ScAsTe in P4/nmm, neutral interstitial scandium, 24 atoms per supercell
functional: r2SCAN+SOC
near-Fermi-level density of states (DOS, window half-width ≈ 0.4 eV): 0.162 states/eV per atom